Calculations on Hf2TiSnS8 [No. 8] (under biaxial strain of +3% in the (100) plane) with PBE+D3(BJ) yield a V/N of 22.0 Å^3/atom.